At the r2SCAN on r2SCAN+rVV10 geometries level, the adsorbed product of the step O-H* + ZnEt2 → O-ZnEt* + C2H6 on hydroxyl-covered m-HfO$_{2}$($\bar{1}$11) with terminal OH at 2.3/nm², bridging OH at 2.3/nm² and H$_{2}$O at 2.3/nm² (coverage 0.76 per nm²) (remark: the product may have lower forms) shows a shift of the vacuum level by the adsorbate (relative to the adsorbate-free surface) of 0.06 eV. According to r2SCAN on r2SCAN+rVV10 geometries, the adsorbed product of the step O-H* + O-GeI3* → (O)2GeI2* + HI (earlier: GeI4 binds at O-H and loses I as HI) on amorphous SiO$_{2}$ with 4.1 OH groups/nm² (coverage 0.69 per nm²) (remark: one small patch, and a learned potential made the glass; the surface is metastable, as it has a lower form; the product may have lower forms) has a shift of the vacuum level by the adsorbate (relative to the adsorbate-free surface) of -0.20 eV. According to r2SCAN on r2SCAN+rVV10 geometries, intact adsorbed Ti(NMe2)4 on GaAs(110) (clean surface) (coverage 0.74 per nm²) has a shift of the vacuum level by the adsorbate (relative to the adsorbate-free surface) of -1.48 eV. At the r2SCAN on r2SCAN+rVV10 geometries level, reacted SiMe4 (split into C4H9Si (on Si) and 3 × H (on N)) on bare β-Si3N4(0001) (coverage 0.67 per nm²) (remark: the surface is metastable, as it has a lower form; other products may be lower) shows a shift of the vacuum level by the adsorbate (relative to the adsorbate-free surface) of -0.84 eV. According to r2SCAN on r2SCAN+rVV10 geometries, the adsorbed product of the step O-H* + ZrCl4 → O-ZrCl3* + HCl on hydroxylated wurtzite ZnO(10$\bar{1}$0) bearing terminal OH, bridging OH and H$_{2}$O at 3.0, 3.0 and 3.0 per nm² respectively (coverage 0.75 per nm²) (remark: the product may have lower forms) has a shift of the vacuum level by the adsorbate (relative to the adsorbate-free surface) of 1.13 eV. At the r2SCAN on r2SCAN+rVV10 geometries level, reacted ClF3 (split into Cl (on Ge) and 3 × F (on Si)) on bare Si0.5Ge0.5(100), with buckled dimers (p(2×2)) (coverage 0.82 per nm²) (remark: one random arrangement of the alloy; other products may be lower) shows a shift of the vacuum level by the adsorbate (relative to the adsorbate-free surface) of 0.76 eV.